Calculated properties

Co2PbCO in Fmmm / RPBE / net magnetic moment μ: 0.05 μB per atom
Ge2VSbTe5 in P3m1, -1.6% (0001) biaxial strain / r2SCAN / net magnetic moment μ: 0.24 μB per atom
Ni in Fm-3m / SCAN / net magnetic moment μ: 0.75 μB per atom [experimental value: saturation moment per atom 0.61 μB (fcc, 0 K)]
Fe4Hf3Ge4 in Immm / PBE / net magnetic moment μ: 0.50 μB per atom